Within PBE0@PBE, 3R-tungsten(IV) sulfide is found to have a calculated bandgap energy of 2.01 eV. In the lab, it shows an optical gap of 2.07 eV (3R).
A (110) film of indium monoarsenide (about 9 Å thick) was studied in HSE06@PBE, where its calculated bandgap energy equals 1.37 eV.
Within DFT (r2SCAN), the neutral Al_As defect (site 3 of 5) in Al8P3As5 (space group Pm) (32-atom cell) is found to have a mean outward NN displacement Δr around the defect of 0.103 angstrom and a maximum atomic displacement in the host lattice of 0.129 angstrom.
Within Stillinger-Weber (force field), Cd4STe3 (space group Pmm2) is found to have a bulk modulus B of 46 GPa.